Relaxed structures from a DFT study of the etch step *Mo + *NH2 + HF(g) → *Mo-F + NH3(g) (HF turning NH2 into NH3; once the site has reacted with 2 HF) on bare β-Mo2N(001)

They can include metastable forms and reference structures, such as a clean host or a free molecule. Learned potentials proposed many of the starting structures, and made any amorphous part.

A slab (FHMo64N32, net moment 0.1 μB), relaxed in r2SCAN+rVV10 with the first 48 atoms held:
98
Lattice="12.0144 0 0 0 12.0144 0 0 0 20" pbc="T T F"
Mo 3.004 0 6
Mo 9.011 0 6
Mo 0 3.004 6
Mo 6.007 3.004 6
Mo 3.004 6.007 6
Mo 9.011 6.007 6
Mo 0 9.011 6
Mo 6.007 9.011 6
N 4.505 1.502 6.111
N 10.513 1.502 6.111
N 1.502 4.505 6.111
N 7.509 4.505 6.111
N 4.505 7.509 6.111
N 10.513 7.509 6.111
N 1.502 10.513 6.111
N 7.509 10.513 6.111
Mo 0 0 6.221
Mo 6.007 0 6.221
Mo 3.004 3.004 6.221
Mo 9.011 3.004 6.221
Mo 0 6.007 6.221
Mo 6.007 6.007 6.221
Mo 3.004 9.011 6.221
Mo 9.011 9.011 6.221
Mo 1.502 1.502 7.975
Mo 7.509 1.502 7.975
Mo 4.505 4.505 7.975
Mo 10.513 4.505 7.975
Mo 1.502 7.509 7.975
Mo 7.509 7.509 7.975
Mo 4.505 10.513 7.975
Mo 10.513 10.513 7.975
N 3.004 0 8.085
N 9.011 0 8.085
N 0 3.004 8.085
N 6.007 3.004 8.085
N 3.004 6.007 8.085
N 9.011 6.007 8.085
N 0 9.011 8.085
N 6.007 9.011 8.085
Mo 4.505 1.502 8.196
Mo 10.513 1.502 8.196
Mo 1.502 4.505 8.196
Mo 7.509 4.505 8.196
Mo 4.505 7.509 8.196
Mo 10.513 7.509 8.196
Mo 1.502 10.513 8.196
Mo 7.509 10.513 8.196
N 1.47 1.47 10.099
N 7.508 1.5 10.073
N 4.496 4.497 10.084
N 10.52 4.497 10.075
N 1.5 7.509 10.073
N 7.503 7.504 10.063
Mo 9.004 9.005 10.135
N 4.497 10.52 10.075
N 10.5 10.5 10.078
Mo 6.003 0.004 10.181
Mo 2.984 2.985 10.186
Mo 9.013 3.012 10.168
Mo 0.004 6.004 10.181
Mo 6.021 6.023 10.174
Mo 3.012 9.014 10.167
Mo 11.994 11.995 10.222
Mo 2.989 0.026 10.33
Mo 0.026 2.989 10.33
Mo 6.002 3 10.297
Mo 3 6.001 10.297
Mo 9.01 6 10.297
Mo 6 9.01 10.298
Mo 12.008 9.004 10.296
Mo 9.004 12.008 10.296
Mo 7.511 4.497 11.949
Mo 4.496 7.512 11.95
Mo 4.543 1.495 11.953
Mo 10.464 1.464 11.953
Mo 1.495 4.542 11.953
Mo 10.503 7.51 11.953
Mo 1.464 10.464 11.953
Mo 7.509 10.503 11.953
Mo 7.538 1.501 12.06
Mo 4.548 4.547 12.065
Mo 10.513 4.528 12.063
Mo 1.502 7.536 12.06
Mo 7.506 7.504 12.055
Mo 4.528 10.513 12.062
Mo 10.544 10.545 12.072
Mo 1.659 1.658 12.178
N 9.029 3.012 12.35
N 3.011 9.028 12.349
N 9.021 9.021 12.3
N 6.025 0.005 12.368
N 3.107 3.108 12.354
N 0.004 6.025 12.368
N 6.03 6.03 12.362
N -0.001 -0.001 12.613
H 0.224 0.224 13.595
F 1.549 1.545 14.123

A slab (FHMo64N32, net moment 0.1 μB), relaxed in r2SCAN+rVV10 with the first 48 atoms held:
98
Lattice="12.0144 0 0 0 12.0144 0 0 0 20" pbc="T T F"
Mo 3.004 0 6
Mo 9.011 0 6
Mo 0 3.004 6
Mo 6.007 3.004 6
Mo 3.004 6.007 6
Mo 9.011 6.007 6
Mo 0 9.011 6
Mo 6.007 9.011 6
N 4.505 1.502 6.111
N 10.513 1.502 6.111
N 1.502 4.505 6.111
N 7.509 4.505 6.111
N 4.505 7.509 6.111
N 10.513 7.509 6.111
N 1.502 10.513 6.111
N 7.509 10.513 6.111
Mo 0 0 6.221
Mo 6.007 0 6.221
Mo 3.004 3.004 6.221
Mo 9.011 3.004 6.221
Mo 0 6.007 6.221
Mo 6.007 6.007 6.221
Mo 3.004 9.011 6.221
Mo 9.011 9.011 6.221
Mo 1.502 1.502 7.975
Mo 7.509 1.502 7.975
Mo 4.505 4.505 7.975
Mo 10.513 4.505 7.975
Mo 1.502 7.509 7.975
Mo 7.509 7.509 7.975
Mo 4.505 10.513 7.975
Mo 10.513 10.513 7.975
N 3.004 0 8.085
N 9.011 0 8.085
N 0 3.004 8.085
N 6.007 3.004 8.085
N 3.004 6.007 8.085
N 9.011 6.007 8.085
N 0 9.011 8.085
N 6.007 9.011 8.085
Mo 4.505 1.502 8.196
Mo 10.513 1.502 8.196
Mo 1.502 4.505 8.196
Mo 7.509 4.505 8.196
Mo 4.505 7.509 8.196
Mo 10.513 7.509 8.196
Mo 1.502 10.513 8.196
Mo 7.509 10.513 8.196
Mo 0.007 0.006 10.127
N 1.5 1.499 10.108
N 7.514 1.501 10.072
Mo 3.012 3.014 10.056
N 4.512 4.512 10.058
N 10.517 4.503 10.071
N 1.502 7.513 10.071
N 7.49 7.49 10.073
N 4.504 10.516 10.071
N 10.5 10.5 10.097
Mo 6.008 0 10.18
Mo 9.007 3.014 10.152
Mo 0.001 6.008 10.18
Mo 5.999 6.001 10.197
Mo 3.014 9.007 10.151
Mo 8.995 8.997 10.156
Mo 2.971 0.004 10.315
Mo 9.022 0 10.297
Mo 0.004 2.971 10.316
Mo 6 2.992 10.301
Mo 2.992 6 10.299
Mo 9.014 6.003 10.303
Mo -0.001 9.021 10.296
Mo 6.002 9.012 10.305
Mo 10.587 1.405 11.931
Mo 4.509 1.524 11.933
Mo 1.527 4.508 11.935
Mo 1.405 10.586 11.932
Mo 7.52 4.5 11.959
Mo 4.497 7.518 11.96
Mo 10.504 7.51 11.953
Mo 7.513 10.505 11.956
Mo 7.497 1.52 12.058
N 2.989 2.987 12.134
Mo 4.544 4.547 12.055
Mo 10.496 4.511 12.056
Mo 1.519 7.498 12.058
Mo 7.522 7.521 12.061
Mo 4.509 10.5 12.057
Mo 10.591 10.589 12.092
Mo 1.371 1.37 12.228
N 9.045 2.966 12.323
N 2.968 9.046 12.32
N 9.047 9.046 12.32
N 0 6.003 12.358
N 6.026 6.026 12.374
N 6.006 12.012 12.359
N 11.946 11.945 13.014
H 11.989 11.989 14.039
F 1.6 1.609 14.127

A slab (F2H2Mo64N32, net moment 0.1 μB), relaxed in r2SCAN+rVV10 with the first 48 atoms held:
100
Lattice="12.0144 0 0 0 12.0144 0 0 0 20" pbc="T T F"
Mo 3.004 0 6
Mo 9.011 0 6
Mo 0 3.004 6
Mo 6.007 3.004 6
Mo 3.004 6.007 6
Mo 9.011 6.007 6
Mo 0 9.011 6
Mo 6.007 9.011 6
N 4.505 1.502 6.111
N 10.513 1.502 6.111
N 1.502 4.505 6.111
N 7.509 4.505 6.111
N 4.505 7.509 6.111
N 10.513 7.509 6.111
N 1.502 10.513 6.111
N 7.509 10.513 6.111
Mo 0 0 6.221
Mo 6.007 0 6.221
Mo 3.004 3.004 6.221
Mo 9.011 3.004 6.221
Mo 0 6.007 6.221
Mo 6.007 6.007 6.221
Mo 3.004 9.011 6.221
Mo 9.011 9.011 6.221
Mo 1.502 1.502 7.975
Mo 7.509 1.502 7.975
Mo 4.505 4.505 7.975
Mo 10.513 4.505 7.975
Mo 1.502 7.509 7.975
Mo 7.509 7.509 7.975
Mo 4.505 10.513 7.975
Mo 10.513 10.513 7.975
N 3.004 0 8.085
N 9.011 0 8.085
N 0 3.004 8.085
N 6.007 3.004 8.085
N 3.004 6.007 8.085
N 9.011 6.007 8.085
N 0 9.011 8.085
N 6.007 9.011 8.085
Mo 4.505 1.502 8.196
Mo 10.513 1.502 8.196
Mo 1.502 4.505 8.196
Mo 7.509 4.505 8.196
Mo 4.505 7.509 8.196
Mo 10.513 7.509 8.196
Mo 1.502 10.513 8.196
Mo 7.509 10.513 8.196
N 1.495 1.495 10.082
N 7.506 1.507 10.064
N 4.509 4.51 10.073
N 10.514 4.502 10.076
Mo 6.017 6.015 10.144
N 1.506 7.508 10.064
N 7.52 7.518 10.077
N 4.503 10.512 10.072
N 10.515 10.518 10.137
Mo 3.011 3.012 10.175
Mo 8.991 3.034 10.181
Mo 12.011 6.001 10.169
Mo 3.04 8.984 10.17
Mo 9.025 9.019 10.218
Mo 6 12.01 10.164
Mo 0 0.004 10.264
Mo 3.003 0.041 10.303
Mo 0.031 2.996 10.308
Mo 5.997 2.997 10.292
Mo 3 5.996 10.29
Mo 9.027 6.023 10.302
Mo 6.023 9.025 10.299
Mo 12.007 8.992 10.297
Mo 8.992 12.012 10.293
Mo 10.451 1.43 11.832
Mo 1.413 10.458 11.841
Mo 7.498 4.527 11.949
Mo 4.524 7.498 11.949
Mo 4.513 1.484 11.95
Mo 7.481 1.563 12.044
Mo 1.484 4.511 11.95
Mo 1.565 7.474 12.043
Mo 10.528 7.489 11.969
Mo 7.485 10.528 11.96
Mo 1.645 1.638 12.134
Mo 4.535 4.536 12.058
Mo 10.483 4.473 12.06
Mo 7.51 7.51 12.066
Mo 10.441 10.438 12.147
Mo 4.464 10.481 12.055
N 5.999 12.012 12.346
N 8.966 3.035 12.382
N 3.1 3.102 12.384
N 6.022 6.021 12.354
N 12.012 5.999 12.352
N 3.031 8.967 12.373
N 8.949 8.955 12.419
F 10.294 0.206 13.49
N 0.152 10.388 13.531
F 1.227 1.246 13.958
H 0.126 11.242 14.088
H 0.223 9.59 14.152

A slab (F2H2Mo64N32, net moment 0.2 μB), relaxed in r2SCAN+rVV10 with the first 48 atoms held:
100
Lattice="12.0144 0 0 0 12.0144 0 0 0 20" pbc="T T F"
Mo 3.004 0 6
Mo 9.011 0 6
Mo 0 3.004 6
Mo 6.007 3.004 6
Mo 3.004 6.007 6
Mo 9.011 6.007 6
Mo 0 9.011 6
Mo 6.007 9.011 6
N 4.505 1.502 6.111
N 10.513 1.502 6.111
N 1.502 4.505 6.111
N 7.509 4.505 6.111
N 4.505 7.509 6.111
N 10.513 7.509 6.111
N 1.502 10.513 6.111
N 7.509 10.513 6.111
Mo 0 0 6.221
Mo 6.007 0 6.221
Mo 3.004 3.004 6.221
Mo 9.011 3.004 6.221
Mo 0 6.007 6.221
Mo 6.007 6.007 6.221
Mo 3.004 9.011 6.221
Mo 9.011 9.011 6.221
Mo 1.502 1.502 7.975
Mo 7.509 1.502 7.975
Mo 4.505 4.505 7.975
Mo 10.513 4.505 7.975
Mo 1.502 7.509 7.975
Mo 7.509 7.509 7.975
Mo 4.505 10.513 7.975
Mo 10.513 10.513 7.975
N 3.004 0 8.085
N 9.011 0 8.085
N 0 3.004 8.085
N 6.007 3.004 8.085
N 3.004 6.007 8.085
N 9.011 6.007 8.085
N 0 9.011 8.085
N 6.007 9.011 8.085
Mo 4.505 1.502 8.196
Mo 10.513 1.502 8.196
Mo 1.502 4.505 8.196
Mo 7.509 4.505 8.196
Mo 4.505 7.509 8.196
Mo 10.513 7.509 8.196
Mo 1.502 10.513 8.196
Mo 7.509 10.513 8.196
N 1.479 1.497 10.114
N 7.513 1.505 10.071
N 4.488 4.504 10.074
N 10.515 4.516 10.062
N 1.504 7.512 10.076
N 7.504 7.509 10.079
N 4.5 10.508 10.068
N 10.524 10.512 10.099
Mo 2.998 2.991 10.192
Mo 8.99 3.034 10.165
Mo 0.027 6.007 10.167
Mo 6.006 6.017 10.157
Mo 3.017 8.98 10.179
Mo 9.003 9.016 10.182
Mo 6.016 12.006 10.167
Mo 0.013 0.002 10.257
Mo 3.014 0.003 10.289
Mo 9.007 0 10.29
Mo 0.02 3.027 10.288
Mo 5.998 3.002 10.289
Mo 3.007 6.012 10.305
Mo 9.004 5.999 10.296
Mo 6.004 9.008 10.298
Mo 12.004 9.03 10.32
Mo 10.512 1.358 11.857
Mo 4.534 1.475 11.943
Mo 1.521 10.612 11.897
Mo 1.429 4.401 12.005
Mo 7.488 4.511 11.953
Mo 10.443 4.497 12.045
Mo 4.506 7.501 11.961
Mo 10.522 7.509 11.961
Mo 4.535 10.489 12.05
Mo 7.497 10.509 11.95
Mo 7.477 1.565 12.051
Mo 1.581 1.693 12.122
Mo 4.566 4.55 12.058
Mo 7.517 7.513 12.069
Mo 1.504 7.56 12.065
Mo 10.436 10.441 12.104
N 3.207 3.065 12.348
N 12.003 6.001 12.326
N 8.981 3.019 12.357
N 6.034 6.045 12.367
N 3.026 9.018 12.368
N 8.972 8.97 12.409
N 6.031 12.002 12.36
F 1.485 0.01 13.518
N 10.65 0.038 13.555
F 0.93 3.072 13.671
H 11.55 0.064 14.028
H 9.909 0.11 14.245

A slab (F2H2Mo64N32, net moment 0.2 μB), relaxed in r2SCAN+rVV10 with the first 48 atoms held:
100
Lattice="12.0144 0 0 0 12.0144 0 0 0 20" pbc="T T F"
Mo 3.004 0 6
Mo 9.011 0 6
Mo 0 3.004 6
Mo 6.007 3.004 6
Mo 3.004 6.007 6
Mo 9.011 6.007 6
Mo 0 9.011 6
Mo 6.007 9.011 6
N 4.505 1.502 6.111
N 10.513 1.502 6.111
N 1.502 4.505 6.111
N 7.509 4.505 6.111
N 4.505 7.509 6.111
N 10.513 7.509 6.111
N 1.502 10.513 6.111
N 7.509 10.513 6.111
Mo 0 0 6.221
Mo 6.007 0 6.221
Mo 3.004 3.004 6.221
Mo 9.011 3.004 6.221
Mo 0 6.007 6.221
Mo 6.007 6.007 6.221
Mo 3.004 9.011 6.221
Mo 9.011 9.011 6.221
Mo 1.502 1.502 7.975
Mo 7.509 1.502 7.975
Mo 4.505 4.505 7.975
Mo 10.513 4.505 7.975
Mo 1.502 7.509 7.975
Mo 7.509 7.509 7.975
Mo 4.505 10.513 7.975
Mo 10.513 10.513 7.975
N 3.004 0 8.085
N 9.011 0 8.085
N 0 3.004 8.085
N 6.007 3.004 8.085
N 3.004 6.007 8.085
N 9.011 6.007 8.085
N 0 9.011 8.085
N 6.007 9.011 8.085
Mo 4.505 1.502 8.196
Mo 10.513 1.502 8.196
Mo 1.502 4.505 8.196
Mo 7.509 4.505 8.196
Mo 4.505 7.509 8.196
Mo 10.513 7.509 8.196
Mo 1.502 10.513 8.196
Mo 7.509 10.513 8.196
N 1.491 1.494 10.085
N 7.509 1.496 10.066
N 4.506 4.508 10.074
N 10.517 4.494 10.073
Mo 6.009 6.021 10.144
N 1.503 7.514 10.07
N 7.51 7.513 10.072
N 4.501 10.514 10.07
N 10.513 10.53 10.104
Mo 3.007 3.014 10.174
Mo 8.987 3.023 10.163
Mo 0.006 5.998 10.171
Mo 3.034 8.995 10.167
Mo 9.012 8.998 10.177
Mo 6.007 12.011 10.158
Mo 0.002 0.009 10.279
Mo 3.003 0.037 10.309
Mo 0.021 2.989 10.325
Mo 6.005 3.003 10.292
Mo 3 6.003 10.292
Mo 9.011 6.007 10.294
Mo 6.004 9.015 10.298
Mo 12.007 9.001 10.288
Mo 9.021 12.003 10.319
Mo 4.539 1.484 11.942
Mo 10.497 1.479 11.891
Mo 1.486 4.517 11.947
Mo 7.49 4.528 11.942
Mo 10.516 7.467 11.945
Mo 1.354 10.488 11.874
Mo 7.505 1.559 12.05
Mo 1.552 7.487 12.05
Mo 4.505 7.502 11.954
Mo 7.497 10.519 11.95
Mo 1.709 1.631 12.142
Mo 4.541 4.546 12.057
Mo 10.468 4.52 12.056
Mo 7.504 7.508 12.061
Mo 10.456 10.369 12.106
Mo 4.469 10.481 12.055
N 8.965 3.064 12.347
N 6.012 12.01 12.34
N 3.122 3.121 12.378
N 0.002 6.002 12.361
N 6.017 6.034 12.355
N 8.954 8.948 12.402
N 3.015 8.989 12.364
N 0.025 10.593 13.563
F 10.679 1.193 13.781
F 1.483 1.238 13.989
H 0.013 11.501 14.029
H 0.11 9.864 14.263

A slab (F2H2Mo64N32, net moment 0.1 μB), relaxed in r2SCAN+rVV10 with the first 48 atoms held:
100
Lattice="12.0144 0 0 0 12.0144 0 0 0 22.5" pbc="T T F"
Mo 3.004 0 6
Mo 9.011 0 6
Mo 0 3.004 6
Mo 6.007 3.004 6
Mo 3.004 6.007 6
Mo 9.011 6.007 6
Mo 0 9.011 6
Mo 6.007 9.011 6
N 4.505 1.502 6.111
N 10.513 1.502 6.111
N 1.502 4.505 6.111
N 7.509 4.505 6.111
N 4.505 7.509 6.111
N 10.513 7.509 6.111
N 1.502 10.513 6.111
N 7.509 10.513 6.111
Mo 0 0 6.221
Mo 6.007 0 6.221
Mo 3.004 3.004 6.221
Mo 9.011 3.004 6.221
Mo 0 6.007 6.221
Mo 6.007 6.007 6.221
Mo 3.004 9.011 6.221
Mo 9.011 9.011 6.221
Mo 1.502 1.502 7.975
Mo 7.509 1.502 7.975
Mo 4.505 4.505 7.975
Mo 10.513 4.505 7.975
Mo 1.502 7.509 7.975
Mo 7.509 7.509 7.975
Mo 4.505 10.513 7.975
Mo 10.513 10.513 7.975
N 3.004 0 8.085
N 9.011 0 8.085
N 0 3.004 8.085
N 6.007 3.004 8.085
N 3.004 6.007 8.085
N 9.011 6.007 8.085
N 0 9.011 8.085
N 6.007 9.011 8.085
Mo 4.505 1.502 8.196
Mo 10.513 1.502 8.196
Mo 1.502 4.505 8.196
Mo 7.509 4.505 8.196
Mo 4.505 7.509 8.196
Mo 10.513 7.509 8.196
Mo 1.502 10.513 8.196
Mo 7.509 10.513 8.196
N 1.496 1.495 10.082
N 7.506 1.507 10.064
N 4.509 4.509 10.073
N 10.514 4.501 10.077
Mo 6.016 6.014 10.144
N 1.506 7.508 10.064
N 7.519 7.517 10.077
N 4.503 10.511 10.072
N 10.515 10.519 10.137
Mo 3.011 3.012 10.175
Mo 8.991 3.033 10.181
Mo 12.012 6 10.169
Mo 3.04 8.984 10.17
Mo 9.024 9.019 10.218
Mo 6 12.01 10.164
Mo 0.001 0.004 10.264
Mo 3.003 0.041 10.303
Mo 0.032 2.996 10.309
Mo 5.996 2.997 10.291
Mo 2.999 5.995 10.29
Mo 9.027 6.023 10.303
Mo 6.023 9.025 10.3
Mo 12.007 8.992 10.297
Mo 8.992 12.012 10.293
Mo 10.451 1.43 11.832
Mo 1.415 10.459 11.84
Mo 7.497 4.526 11.948
Mo 4.524 7.498 11.948
Mo 4.513 1.483 11.951
Mo 7.481 1.563 12.044
Mo 1.484 4.51 11.951
Mo 1.563 7.474 12.043
Mo 10.529 7.489 11.965
Mo 7.485 10.528 11.961
Mo 1.646 1.636 12.134
Mo 4.535 4.535 12.058
Mo 10.482 4.474 12.06
Mo 7.509 7.51 12.066
Mo 10.441 10.437 12.147
Mo 4.464 10.48 12.055
N 5.999 12.011 12.345
N 8.966 3.035 12.382
N 3.1 3.101 12.385
N 6.021 6.022 12.355
N 12.011 5.998 12.354
N 3.03 8.965 12.373
N 8.949 8.954 12.421
F 10.295 0.205 13.489
N 0.153 10.386 13.531
F 1.226 1.245 13.958
H 0.126 11.24 14.088
H 0.224 9.587 14.151

A slab (F3H3Mo64N32, net moment 0.1 μB), relaxed in r2SCAN+rVV10 with the first 48 atoms held:
102
Lattice="12.0144 0 0 0 12.0144 0 0 0 22.5" pbc="T T F"
Mo 3.004 0 6
Mo 9.011 0 6
Mo 0 3.004 6
Mo 6.007 3.004 6
Mo 3.004 6.007 6
Mo 9.011 6.007 6
Mo 0 9.011 6
Mo 6.007 9.011 6
N 4.505 1.502 6.111
N 10.513 1.502 6.111
N 1.502 4.505 6.111
N 7.509 4.505 6.111
N 4.505 7.509 6.111
N 10.513 7.509 6.111
N 1.502 10.513 6.111
N 7.509 10.513 6.111
Mo 0 0 6.221
Mo 6.007 0 6.221
Mo 3.004 3.004 6.221
Mo 9.011 3.004 6.221
Mo 0 6.007 6.221
Mo 6.007 6.007 6.221
Mo 3.004 9.011 6.221
Mo 9.011 9.011 6.221
Mo 1.502 1.502 7.975
Mo 7.509 1.502 7.975
Mo 4.505 4.505 7.975
Mo 10.513 4.505 7.975
Mo 1.502 7.509 7.975
Mo 7.509 7.509 7.975
Mo 4.505 10.513 7.975
Mo 10.513 10.513 7.975
N 3.004 0 8.085
N 9.011 0 8.085
N 0 3.004 8.085
N 6.007 3.004 8.085
N 3.004 6.007 8.085
N 9.011 6.007 8.085
N 0 9.011 8.085
N 6.007 9.011 8.085
Mo 4.505 1.502 8.196
Mo 10.513 1.502 8.196
Mo 1.502 4.505 8.196
Mo 7.509 4.505 8.196
Mo 4.505 7.509 8.196
Mo 10.513 7.509 8.196
Mo 1.502 10.513 8.196
Mo 7.509 10.513 8.196
N 1.489 1.479 10.086
N 7.507 1.51 10.065
N 4.499 4.498 10.084
N 10.515 4.513 10.067
Mo 0.001 6.012 10.122
N 1.511 7.517 10.056
N 7.517 7.513 10.082
N 4.504 10.507 10.076
N 10.515 10.512 10.133
Mo 2.992 3.003 10.195
Mo 8.996 3.047 10.189
Mo 6.017 6.011 10.154
Mo 3.035 8.986 10.177
Mo 9.025 9.016 10.22
Mo 5.998 12.009 10.159
Mo 3.005 0.037 10.294
Mo 0.031 3.014 10.292
Mo 6.005 3.005 10.291
Mo 3.008 6.002 10.289
Mo 9.039 6.01 10.312
Mo 6.024 9.023 10.302
Mo 11.994 8.981 10.298
Mo 0.002 12.008 10.263
Mo 8.984 12.002 10.289
Mo 10.452 1.394 11.811
Mo 1.514 4.56 11.929
Mo 4.53 7.506 11.95
Mo 1.417 10.486 11.858
Mo 4.491 1.49 11.952
Mo 7.463 1.538 12.043
Mo 7.499 4.519 11.954
Mo 1.586 7.502 12.038
Mo 10.535 7.487 11.969
Mo 7.482 10.516 11.962
Mo 1.65 1.682 12.087
Mo 10.504 4.361 12.094
Mo 4.561 4.551 12.068
Mo 7.512 7.498 12.07
Mo 10.436 10.414 12.141
Mo 4.456 10.509 12.058
N 11.998 6 12.261
N 5.992 12.01 12.345
N 8.937 2.997 12.366
N 3.119 3.137 12.402
N 6.03 6.03 12.372
N 8.938 8.946 12.43
N 3.037 8.982 12.378
F 10.281 0.195 13.48
N 0.133 10.369 13.543
F 0.733 1.946 13.946
H 11.917 2.925 14.076
F 11.258 3.735 14.12
H 0.226 9.557 14.144
H 0.043 11.198 14.127

A slab (F3H3Mo64N32), relaxed in r2SCAN+rVV10 with the first 48 atoms held:
102
Lattice="12.0144 0 0 0 12.0144 0 0 0 22.5" pbc="T T F"
Mo 3.004 0 6
Mo 9.011 0 6
Mo 0 3.004 6
Mo 6.007 3.004 6
Mo 3.004 6.007 6
Mo 9.011 6.007 6
Mo 0 9.011 6
Mo 6.007 9.011 6
N 4.505 1.502 6.111
N 10.513 1.502 6.111
N 1.502 4.505 6.111
N 7.509 4.505 6.111
N 4.505 7.509 6.111
N 10.513 7.509 6.111
N 1.502 10.513 6.111
N 7.509 10.513 6.111
Mo 0 0 6.221
Mo 6.007 0 6.221
Mo 3.004 3.004 6.221
Mo 9.011 3.004 6.221
Mo 0 6.007 6.221
Mo 6.007 6.007 6.221
Mo 3.004 9.011 6.221
Mo 9.011 9.011 6.221
Mo 1.502 1.502 7.975
Mo 7.509 1.502 7.975
Mo 4.505 4.505 7.975
Mo 10.513 4.505 7.975
Mo 1.502 7.509 7.975
Mo 7.509 7.509 7.975
Mo 4.505 10.513 7.975
Mo 10.513 10.513 7.975
N 3.004 0 8.085
N 9.011 0 8.085
N 0 3.004 8.085
N 6.007 3.004 8.085
N 3.004 6.007 8.085
N 9.011 6.007 8.085
N 0 9.011 8.085
N 6.007 9.011 8.085
Mo 4.505 1.502 8.196
Mo 10.513 1.502 8.196
Mo 1.502 4.505 8.196
Mo 7.509 4.505 8.196
Mo 4.505 7.509 8.196
Mo 10.513 7.509 8.196
Mo 1.502 10.513 8.196
Mo 7.509 10.513 8.196
N 1.489 1.496 10.083
N 7.511 1.499 10.062
N 4.509 4.51 10.075
N 10.513 4.495 10.074
Mo 6.013 6.018 10.146
N 1.506 7.507 10.066
N 7.517 7.52 10.07
N 4.504 10.515 10.073
N 10.516 10.533 10.127
Mo 3.008 3.008 10.171
Mo 8.988 3.025 10.172
Mo 0.003 5.993 10.17
Mo 3.046 8.981 10.162
Mo 9.032 9.01 10.186
Mo 6.007 12.008 10.169
Mo 2.996 0.038 10.309
Mo 12.004 0.006 10.282
Mo 0.02 2.996 10.315
Mo 5.997 3 10.288
Mo 3.001 5.999 10.29
Mo 9.02 6.02 10.291
Mo 0 9.002 10.287
Mo 6.018 9.027 10.303
Mo 9.007 12.009 10.325
Mo 1.396 10.467 11.844
Mo 4.524 1.484 11.947
Mo 10.485 1.497 11.853
Mo 1.492 4.51 11.944
Mo 7.495 4.526 11.939
Mo 4.517 7.5 11.947
Mo 7.469 1.568 12.044
Mo 1.554 7.484 12.045
Mo 10.529 7.471 11.952
Mo 7.497 10.528 11.952
Mo 1.646 1.646 12.135
Mo 4.532 4.531 12.058
Mo 10.476 4.527 12.057
Mo 7.488 7.476 12.057
Mo 4.451 10.478 12.055
Mo 10.398 10.393 12.155
N 8.962 3.057 12.347
N 6.001 12.003 12.345
N 3.107 3.095 12.382
N 0.015 5.997 12.36
N 6.002 6.011 12.363
N 8.943 8.897 12.359
N 3.02 8.971 12.368
N 0.14 10.527 13.52
F 10.462 1.159 13.943
F 1.335 1.235 13.974
H 0.158 11.412 14.027
H 9.954 0.135 14.094
F 9.526 11.11 14.052
H 0.162 9.772 14.197

A slab (F3H3Mo64N32, net moment 0.1 μB), relaxed in r2SCAN+rVV10 with the first 48 atoms held:
102
Lattice="12.0144 0 0 0 12.0144 0 0 0 22.5" pbc="T T F"
Mo 3.004 0 6
Mo 9.011 0 6
Mo 0 3.004 6
Mo 6.007 3.004 6
Mo 3.004 6.007 6
Mo 9.011 6.007 6
Mo 0 9.011 6
Mo 6.007 9.011 6
N 4.505 1.502 6.111
N 10.513 1.502 6.111
N 1.502 4.505 6.111
N 7.509 4.505 6.111
N 4.505 7.509 6.111
N 10.513 7.509 6.111
N 1.502 10.513 6.111
N 7.509 10.513 6.111
Mo 0 0 6.221
Mo 6.007 0 6.221
Mo 3.004 3.004 6.221
Mo 9.011 3.004 6.221
Mo 0 6.007 6.221
Mo 6.007 6.007 6.221
Mo 3.004 9.011 6.221
Mo 9.011 9.011 6.221
Mo 1.502 1.502 7.975
Mo 7.509 1.502 7.975
Mo 4.505 4.505 7.975
Mo 10.513 4.505 7.975
Mo 1.502 7.509 7.975
Mo 7.509 7.509 7.975
Mo 4.505 10.513 7.975
Mo 10.513 10.513 7.975
N 3.004 0 8.085
N 9.011 0 8.085
N 0 3.004 8.085
N 6.007 3.004 8.085
N 3.004 6.007 8.085
N 9.011 6.007 8.085
N 0 9.011 8.085
N 6.007 9.011 8.085
Mo 4.505 1.502 8.196
Mo 10.513 1.502 8.196
Mo 1.502 4.505 8.196
Mo 7.509 4.505 8.196
Mo 4.505 7.509 8.196
Mo 10.513 7.509 8.196
Mo 1.502 10.513 8.196
Mo 7.509 10.513 8.196
N 1.495 1.497 10.082
N 7.509 1.51 10.062
N 4.509 4.51 10.071
N 10.509 4.497 10.055
Mo 6.017 6.016 10.142
N 1.502 7.505 10.068
N 7.52 7.516 10.078
N 4.505 10.512 10.075
N 10.514 10.517 10.136
Mo 6.005 -0.001 10.166
Mo 3.01 3.013 10.174
Mo 8.993 3.034 10.199
Mo 12.004 5.994 10.172
Mo 3.04 8.982 10.171
Mo 9.024 9.018 10.219
Mo 0.003 0.004 10.259
Mo 3.001 0.041 10.302
Mo 0.029 3.007 10.314
Mo 5.993 2.993 10.29
Mo 2.999 5.995 10.289
Mo 9.038 6.021 10.307
Mo 6.024 9.026 10.301
Mo 12.005 8.99 10.297
Mo 8.985 12.006 10.288
Mo 10.452 1.414 11.81
Mo 1.414 10.463 11.835
Mo 4.508 1.483 11.95
Mo 1.499 4.516 11.949
Mo 7.488 4.521 11.946
Mo 4.527 7.495 11.946
Mo 7.46 1.548 12.044
Mo 1.579 7.485 12.046
Mo 10.53 7.503 11.965
Mo 7.485 10.523 11.963
Mo 1.639 1.638 12.132
Mo 4.541 4.533 12.057
Mo 10.513 4.504 12.078
Mo 7.515 7.506 12.067
Mo 10.441 10.446 12.145
Mo 4.461 10.479 12.057
N 0.014 6.016 12.343
N 5.989 12.001 12.35
N 8.956 3.029 12.404
N 3.1 3.099 12.382
N 6.023 6.023 12.356
N 3.037 8.969 12.378
N 8.95 8.955 12.423
F 10.288 0.224 13.493
N 0.152 10.399 13.527
F 1.195 1.264 13.954
H 9.681 3.478 14.073
H 0.127 11.255 14.082
H 0.224 9.603 14.15
F 10.322 4.119 14.385
